| crystal | space group | case | theory | remark | substitutional energy [eV] |
|---|---|---|---|---|---|
| luzonite (Cu3AsS4) | - | Ir on the As site, on 1 of 4 sublattice sites | DFT-r2SCAN | - | 0.04 |
| LaTaO4 | Cmc21 | Au substituting for Ta, 1 in 4 | DFT-r2SCAN | - | 11.99 |
| PtSSe | - | Sb on the Se site (site 2 of 3) in a sheet, on 1 of 9 sublattice sites | DFT-HSE06 | doubtful: it includes the strain energy of another functional's geometry | 1.19 |
| Al6Ge5 | R-3c, No. 167 | Ru on the Al site, on 1 of 24 sublattice sites | r2SCAN+D3(BJ)+SOC | doubtful: it includes the strain energy of another functional's geometry | 1.16 |
| Sc4InGaN6 | Pm, No. 6 | C on the N site (next to 1 In and 5 Sc), on 1 of 12 sublattice sites | DFT-PBEsol | - | 3.82 |
| hafnium ditelluride | P6_3mc, No. 186 | Ta on the Hf site, on 1 of 8 sublattice sites | PET-OMat-S (machine-learned potential) | doubtful: it includes the strain energy of another functional's geometry | 1.69 |
| Au5Ag4 | I4/mmm, No. 139 | Ga on the Au site (next to 4 Ag and 8 Au), on 1 of 15 sublattice sites | DFT-HSE06 | doubtful: it includes the strain energy of another functional's geometry | -0.14 |
| Hg2PoTe | P4/mmm, No. 123 | Ag on the Po site, on 1 of 8 sublattice sites | DFT-PBEsol | doubtful | 0.53 |
| AgCuCdSiTe4 | I-4, No. 82 | Ga on the Cd site, on 1 of 5 sublattice sites | AM05 | doubtful: it includes the strain energy of another functional's geometry | 0.61 |
| LaHf2Pd9 | P4/mmm, No. 123 | Pt on the Pd site (site 1 of 4), on 1 of 18 sublattice sites | DFT-PBEsol | - | -0.13 |
| Heusler TiPd2Sn | Fm-3m, No. 225 | Pt on the Pd site, on 1 of 16 sublattice sites | DFT-HSE06 | doubtful: it includes the strain energy of another functional's geometry | -0.17 |
| pentamagnesium digallide | C2/c, No. 15 | Al on the Ga site, on 1 of 8 sublattice sites | DFT-r2SCAN | - | 0.58 |
| Cu2BiO4 | C2/c, No. 15 | Pb on the Bi site, on 1 of 4 sublattice sites | SevenNet-0 (machine-learned potential) | - | 0.76 |
| LaRuPdSi2 | I-4m2, No. 119 | Ba on the La site, on 1 of 9 sublattice sites | DFT-HSE06 | - | 1.91 |
| alpha′-Ag3In | Pm-3m, No. 221 | Li on the In site, on 1 of 8 sublattice sites | vdW-DF3-opt2 | doubtful: it includes the strain energy of another functional's geometry | -0.69 |
| Sn3Te | P4/mmm, No. 123 | Pb on the Sn site (next to 4 Sn and 2 Te), on 1 of 24 sublattice sites | r2SCAN+SOC | doubtful: it includes the strain energy of another functional's geometry | -0.08 |
| A15 Mo3Pt | Pm-3n | Ni substituting for Pt, 1 in 8 | MACE-MPA-0 (machine-learned potential) | - | 0.77 |
| Ca2RhPt3Si4 | C222, No. 21 | As on the Si site (site 3 of 3), on 1 of 12 sublattice sites | DFT-r2SCAN | - | 0.44 |
| δ-Al3Ni2 | - | Sn on the Al site (11-fold site), on 1 of 18 sublattice sites | rev-vdW-DF2 | doubtful: it includes the strain energy of another functional's geometry | 1.12 |
| BN | F-43m | Ga substituting for B, 1 in 27 | SCAN+rVV10 | - | 5.02 |
| Cu2C3S3 | P-1 | Be substituting for S (site 1 of 3), 1 in 12 | r2SCAN+SOC | doubtful: it includes the strain energy of another functional's geometry | 2.02 |
| Sn2HgSe3 | C2/c, No. 15 | As on the Se site (4-fold site), on 1 of 12 sublattice sites | DFT-r2SCAN | doubtful: it includes the strain energy of another functional's geometry | 1.09 |
| CuSn2As3 | Cc, No. 9 | Si on the As site (site 2 of 3), on 1 of 18 sublattice sites | r2SCAN+D3(BJ)+SOC | doubtful: it includes the strain energy of another functional's geometry | 0.71 |
| SrCoO2Br | Cmcm | Cl substituting for Br, 1 in 6 | DFT-PBEsol | - | -0.32 |
| Ca6YSe8 | I4/mmm, No. 139 | Cd on the Ca site, on 1 of 12 sublattice sites | DFT-r2SCAN | - | 3.53 |
| TaW6Mo | Cmmm, No. 65 | Pb on the Mo site, on 1 of 4 sublattice sites | DFT-HSE06 | - | 3.56 |
| YPt3As | I4mm | Ni substituting for Pt (8-fold site), 1 in 15 | N12 | doubtful: it includes the strain energy of another functional's geometry | 0.10 |
| yttrium orthoaluminate perovskite | - | La on the Y site, on 1 of 8 sublattice sites | DFT-PBEsol | - | 0.54 |
| lanthanum lutetium oxide | Pnma, No. 62 | Hf on the Lu site, on 1 of 8 sublattice sites | SevenNet-l3i5 (machine-learned potential) | - | 0.75 |
| YZrZn2 | Fm-3m | Sc substituting for Y, 1 in 8 | DFT-HSE06 | doubtful: it includes the strain energy of another functional's geometry | -0.16 |
| BeCd3Se4 | P-43m | Ga substituting for Cd, 1 in 12 | DFT-PBEsol | - | 1.00 |
| mercury(II) oxide | P3_221, No. 154 | Mn on the Hg site, on 1 of 12 sublattice sites | DFT-r2SCAN | doubtful: it includes the strain energy of another functional's geometry | -2.47 |